Calculated properties

1. α-cristobalite SiO2(101) with 4.9 single silanols per nm², band of the Si-O stretch of OH bonded to Si (mixed with the bend of OH bonded to Si; motion of the slab's own bonds; the higher in wavenumber of 2 such; 2 modes per cell) at the reacting site before the step O-SiMe3* + AlMe2(OiPr) → O-AlMe(OiPr)* + SiMe4 (earlier: SiMe3(NMe2) binds at O-H and loses NMe2 as HNMe2), 1.6 nm² cell: r2SCAN+rVV10 (remark: such values missed their lab check in r2SCAN+rVV10) harmonic wavenumber (intensity-weighted mean) 970 cm-1
2. (0001) face of beta-Si3N4 carrying 6.0 NH2 sites and 6.0 NH sites per nm², band of the Si-N stretch of NH2 bonded to Si (mixed with the motion of the slab's own bonds; 7 modes per cell) at the reacting site before the step N-H* + MoCl5 → N-MoCl4* + HCl, lateral cell size 1.5 nm²: r2SCAN+rVV10 (remark: such values missed their lab check in r2SCAN+rVV10) harmonic wavenumber (intensity-weighted mean) 835 cm-1, harmonic wavenumber with D in place of H 791 cm-1
3. bare amorphous InGaZnO4, band of the symmetric C-H stretch of CH3 bonded to Al (the higher in wavenumber of 2 such; one mode per cell) at the reacting site before the step AlMe2* → AlMe* + Me* (earlier: AlMe3 monomer dissociates at its bond to Me), lateral cell size 1.2 nm²: rev-vdW-DF2 (remark: such values missed their lab check in r2SCAN+rVV10; one small patch, and a learned potential made the glass) harmonic wavenumber 2913 cm-1
4. 2×1-reconstructed (100) face of silicon with one hydrogen atom chemisorbed on every dimer atom, band of the bend of SiH bonded to three Si (10 modes per cell) at the reacting site before the step Si-H* + Hf(MeCp)2Me(OMe) → Si-Hf(MeCp)2(OMe)* + CH4, lateral cell size 1.2 nm²: PBEsol harmonic wavenumber (intensity-weighted mean) 582 cm-1
5. adsorbate-free Ru(0001), band of the up-and-down vibration of H bonded to three Ru (one mode per cell) at the reacting site after the step RuCp2 → C10H9Ru* + H* (RuCp2 dissociates at a C-H bond of a ring), lateral cell size 1.0 nm²: r2SCAN+rVV10 (remark: such values missed their lab check in r2SCAN+rVV10; the product may have lower forms) harmonic wavenumber 1167 cm-1, harmonic wavenumber with D in place of H 827 cm-1
6. adsorbate-free Mo(110), band of the rock of CH3 bonded to N (mixed with the antisymmetric N-C stretch of CH3 bonded to N; the 4th highest in wavenumber of 4 such; one mode per cell) at the reacting site before the step NMe2* → NMe* + CH3* (earlier: NMe2 is adsorbed alone), lateral cell size 1.1 nm²: PBEsol (remark: such values missed their lab check in r2SCAN+rVV10) harmonic wavenumber 992 cm-1
7. zinc-blende GaP (F-43m), N on P's site next to O on P's site, charge +1, Cs symmetry, local vibrational mode: the 5th highest of 6: r2SCAN (remark: may lie within the host's longitudinal optical band) harmonic wavenumber 421 cm-1, harmonic wavenumber (¹⁸O in place of ¹⁶O at the defect's O) 404 cm-1
8. AlN(10-10) with all Al on-top sites singly occupied by NH2 and all N on-top sites by H, band of the free N-H stretch of hydrogen-bonded NH2 bonded to Al (one mode per cell) at the reacting site before the step N-H* + N-Hf(NH2)3* → (N)2Hf(NH2)2* + NH3 (earlier: HfCl4 binds at N-H and loses Cl as HCl, then NH3 replaces the grafted group's Cl with NH2, releasing HCl (three times)), lateral cell size 0.9 nm²: r2SCAN+rVV10 harmonic wavenumber 3579 cm-1, harmonic wavenumber with D in place of H 2624 cm-1
9. zinc-blende indium phosphide, Li_In, charge -2, Td symmetry, local vibrational mode: the 2nd highest of 3, mostly of atoms other than the defect's Li, in a phonon gap: RPBE at r2SCAN's lattice (remark: its lab check passed, but had no case like this) harmonic wavenumber (64-site cell, one k-point) 272 cm-1
10. adsorbate-free Ir(111), band of the antisymmetric N-C stretch of CH3 bonded to N (mixed with the rock of CH3 bonded to N; the lower in wavenumber of 2 such; 3 modes per cell) at the reacting site after the step Hf(NMe2)4 → Hf(NMe2)3* + NMe2*, lateral cell size 1.0 nm²: PBEsol (remark: such values missed their lab check in r2SCAN+rVV10; the product may have lower forms) harmonic wavenumber (intensity-weighted mean) 1001 cm-1
11. amorphous HfO2 slab bearing 6.7 OH per square nanometer of surface, band of the antisymmetric Hf-O stretch of O bonded to two Hf (mixed with the antisymmetric Hf-O stretch of OH bonded to two Hf; one mode per cell) at the reacting site after the step O-H* + O-HfCl3* → (O)2HfCl2* + HCl (earlier: HfCl4 binds at O-H and loses Cl as HCl), lateral cell size 1.2 nm²: PBEsol (remark: such values missed their lab check in r2SCAN+rVV10; one small patch, and a learned potential made the glass; the product may have lower forms) harmonic wavenumber 638 cm-1
12. H-terminated Ge(111) (one H per surface Ge atom), band of the antisymmetric C-H stretch of CH3 bonded to N (the lower in wavenumber of 2 such; 9 modes per cell) at the reacting site after the step Ge-H* + Hf(NMe2)4 → Ge-Hf(NMe2)3* + HNMe2, lateral cell size 1.2 nm²: rev-vdW-DF2 (remark: the product may have lower forms) harmonic wavenumber (intensity-weighted mean) 2909 cm-1
13. hydroxylated (0001) face of La2O3 in the hexagonal phase with an areal density of 10.0 OH per nm², band of the bend of OH bonded to Hf and two La (the 3rd highest in wavenumber of 3 such; one mode per cell) at the reacting site after the step O-H* + HfCl4 → O-HfCl3* + HCl, lateral cell size 1.2 nm²: r2SCAN+rVV10 (remark: such values missed their lab check in r2SCAN+rVV10; one of several forms of this termination; the product may have lower forms) harmonic wavenumber 748 cm-1, harmonic wavenumber with D in place of H 551 cm-1
14. wurtzite ZnO (P63mc), Ga on Zn's site next to Na on Zn's site, charge 0, C1 symmetry, local vibrational mode: the 2nd highest of 3 found about its light atoms, mostly of atoms other than the defect's Na: RPBE at r2SCAN's lattice (remark: its lab check passed, but had no case like this; the defect has a further local mode, which wasn't calculated; may lie within the host's longitudinal optical band) harmonic wavenumber 590 cm-1
15. sapphire (aluminum oxide), Ca_Al-C_Al, charge -3, C1 symmetry, local vibrational mode: the only one found about its light atoms: PBEsol at r2SCAN's lattice (remark: its lab check passed, but had no case like this) harmonic wavenumber 1051 cm-1
16. adsorbate-free Rh(111), band of the antisymmetric Rh-C stretch of C bonded to O and three Rh (mixed with the skeletal bend at C bonded to O and three Rh; skeletal bend at Rh bonded to C and 9 Rh; 2 modes per cell) at the reacting site after the step CoCp(CO)2 → Co(C5H5)(CO)* + CO*, lateral cell size 1.0 nm²: PBEsol (remark: such values missed their lab check in r2SCAN+rVV10; the product may have lower forms) harmonic wavenumber (intensity-weighted mean) 334 cm-1
17. HfZrO4 (Pc), interstitial H next to interstitial H, polar orthorhombic phase, Hf and Zr in alternate (001) planes, charge -2, C1 symmetry, local vibrational mode: the 4th highest of 6: r2SCAN harmonic wavenumber 1272 cm-1, harmonic wavenumber (D in place of H at both of the defect's H) 922 cm-1
18. zinc-blende gallium arsenide, Sn_Ga-S_As, charge 0, C3v symmetry, local vibrational mode: the only one, 2-fold degenerate: r2SCAN (remark: the structure may be metastable in r2SCAN) harmonic wavenumber 319 cm-1, harmonic wavenumber (64-site cell, one k-point) 323 cm-1, harmonic wavenumber (³⁴S in place of ³²S at the defect's S) 312 cm-1